According to DFT-r2SCAN, PdNiSi₂ (space group No. 31) has a density of states within about 0.2 eV of the Fermi level of 0.249 states/eV per atom.